First-principles data

| Compound | Theory | r(Ti–Si) for the bond formed in the first product [angstrom] | Ti–Si Mayer bond order in the first product (new bond) | Hirshfeld charge q(Ti) in the first product [e] | Newly formed H–O bond distance in product 2 [angstrom] | MBO of the newly formed H–O bond in product 2 |
|---|---|---|---|---|---|---|
| gas-phase conversion of Ti(CH3CH(CH3)O)4 to Ti(CH3CH(CH3)O)3(SiH3) by SiH4 with elimination of CH3CH(CH3)OH | ωB97X-D3(BJ) | 2.54 | 0.88 | 0.49 | 0.96 | 0.98 |